First-principles data

When Zn_Al in YAl3N4 (Cm) is calculated with the study of a defect (r2SCAN, against HSE06's band edges), the defect's formation energy in mid-gap, under the growth that favours it is 0.66 eV. We ran the study of a defect (r2SCAN, against HSE06's band edges, with one trapped carrier's self-interaction removed) on Al_Si in TiSi2O6 (C2/c) and found that its defect's formation energy in mid-gap, under the growth that favours it is 0.98 eV.